Computed values

formula & space group & functional & result & expt. \\
\hline
rhombohedral lithium magnesium hydride LiMgH$_{3}$ & No. 161 & DFT (r2SCAN) & mass density 1.22 g/cc; energy above the convex hull of competing phases 9 meV per atom; E$_{coh}$ 2.40 eV/atom & - \\
cubic magnesium iridium oxide Mg$_{6}$IrO$_{8}$ & No. 225 & DFT (r2SCAN) & mass density 5.12 g/cc; E$_{coh}$ 5.19 eV/atom; total DOS at the Fermi energy 0.076 per eV per atom & - \\
CrPd5Ag4 & R-3m & DFT (r2SCAN) & mass density 10.72 g/cc; energy above the convex hull of competing phases 33 meV per atom; E$_{coh}$ 3.62 eV/atom; total DOS at the Fermi energy 0.53 per eV per atom & - \\
O'-form P$_{2}$O$_{5}$ & - & DFT (r2SCAN) & mass density 2.88 g/cc; energy above the convex hull of competing phases -246 meV per atom; E$_{coh}$ 5.09 eV/atom & density 2.93 g/cm³ (orthorhombic); P4O10 (phase not stated): cohesive energy 1612.8 kcal/mol (298 K, crystalline, thermochemical) \\